Simulation summary

Cd₂LaS₃ [P3̄m1]
functional: DFT-HSE06
remark: without LO-TO splitting
highest zone-center phonon frequency: 264 cm-1

O₆SrW₂ [C2/m], ε_biax = -0.5% in the (001) plane
functional: HISS+SOC
remark: without LO-TO splitting
highest zone-center phonon frequency: 825 cm-1

ordered Sc₀.₂₅In₀.₅Al₀.₂₅N [P2/m]
functional: PET-OMAD-S (machine-learned potential)
remark: without LO-TO splitting
highest zone-center phonon frequency: 620 cm-1

Cu3In [I4/mmm]
functional: DFT-r2SCAN
remark: without LO-TO splitting
highest zone-center phonon frequency: 212 cm-1

BaIn₂O₄ [Fd3̄m], pressure: 3 GPa
functional: DFT-PBEsol
remark: without LO-TO splitting
highest zone-center phonon frequency: 597 cm-1

K2Cd2F4BrCl [I4mm]
functional: SevenNet-0 (machine-learned potential)
remark: without LO-TO splitting
highest zone-center phonon frequency: 380 cm-1

Pt₅Sn [C2/m]
functional: DFT-r2SCAN
remark: without LO-TO splitting
highest zone-center phonon frequency: 185 cm-1

Cd4Zn3S6Se [R3m], at 3 GPa
functional: Stillinger-Weber (force field)
remark: without LO-TO splitting
highest zone-center phonon frequency: 469 cm-1